DFT results

formula, symmetry, functional, density of states at the Fermi level [per eV per atom]
SnPd5Mg4, P4/mmm, r2SCAN meta-GGA, 0.36
Mn8MoTa3, P3m1, r2SCAN meta-GGA, 0.67